Simulation summary

Calculations on a two-dimensional structure of Bi2Sb4Te9 in C2/m (layer number N = 1) with PBE+D3(BJ) yield an electron affinity χ of 4.22 eV. With optB88-vdW, we obtain for a (010)-oriented surface of Hf3TiO8 in Immm (10.1 Å thick film) an electron affinity χ of 5.09 eV. With HSE06@PBE, we obtain for a (11-20)-oriented surface of ZnSiN2 in R3m (6.1 Å thick film) an electron affinity χ of 3.81 eV. Calculations on a two-dimensional structure of WMoS3O with DFT (PBEsol) (remark: doubtful) yield an electron affinity χ of 4.38 eV.